Computed values

## 4H-silicon carbide, complex of Si-site vanadium and C-site F, 4H polytype, charge +2, spin 1, on the hexagonal site of C and the quasi-cubic site of Si, about C1 symmetry, nucleus: Si with 4 C at 1.86 to 1.89 Å, 3.09 Å from the atom with the most spin
HSE06 results
remark: the isotropic part lacks core polarization
principal ²⁹Si hyperfine value (smallest in size): -12.2 MHz
principal ²⁹Si hyperfine value (middle in size): -12.4 MHz
principal ²⁹Si hyperfine value (largest in size): -15.5 MHz

## α-quartz silica, complex of a Li interstitial defect and Si-site Al, charge -1, spin 1/2, about C1 symmetry, nucleus: Si with 4 O at 1.65 to 1.73 Å, with the most spin
HSE06 results
remark: this charge is never the stable one; the isotropic part lacks core polarization
principal ²⁹Si hyperfine value (smallest in size): -360 MHz
principal ²⁹Si hyperfine value (middle in size): -366 MHz
principal ²⁹Si hyperfine value (largest in size): -433 MHz

## beta-silicon nitride, Si-site Pd, charge +1, spin 1/2, about Cs symmetry, nucleus: Si with 4 N at 1.71 to 1.75 Å, 3.13 Å from the atom with the most spin
HSE06 results
remark: the isotropic part lacks core polarization
principal ²⁹Si hyperfine value (smallest in size): -3.77 MHz
principal ²⁹Si hyperfine value (middle in size): -3.97 MHz
principal ²⁹Si hyperfine value (largest in size): -8.09 MHz

## diamond cubic silicon [No. 227], complex of a Na interstitial defect and a substitutional Au atom, charge +1, spin 1/2, about Cs symmetry, nucleus: Si with 3 Si at 2.33 to 2.36 Å and 1 Au at 2.42 Å, with the most spin, mean of 2 alike
HSE06 results
remark: the ground state is unsure; the isotropic part lacks core polarization
principal ²⁹Si hyperfine value (smallest in size): -33.3 MHz
principal ²⁹Si hyperfine value (middle in size): -34.9 MHz
principal ²⁹Si hyperfine value (largest in size): -105 MHz